Calculated properties

Within r²SCAN, PdCuO2 [C2/m] (remark: doubtful: the gap is so narrow that the bands may be crossed or inverted) is found to have a calculated band gap of 0.04 eV.
orthorhombic Hf<sub>3</sub>TiIn [Imm2, orthorhombic] was studied in HSE, where its volume equals 21.3 Å³ per atom.
orthorhombic Sr<sub>3</sub>AsBi [Pmmn, orthorhombic] was studied in GGA-PBEsol, where its volume equals 35.2 Å³ per atom.
Within HSEsol, tetragonal NbIrCo<sub>2</sub> [P4/mmm, tetragonal] is found to have a lowest optical phonon at the zone centre (negative if imaginary) of 161.2 cm⁻¹.